Computed values

We ran ωB97X-D3(BJ) on the Nb(CH₂)(CH₃)₂Cl₂ + NH₃ abstraction channel of the gas-phase Nb(CH₃)₃Cl₂ + NH₂ reaction and found that its d(N–H) of the new bond in the second product is 1.01 angstrom, its N–H Mayer bond order in the second product (new bond) is 1.00 and its Hirshfeld atomic charge of N in the second reaction product is -0.33 e.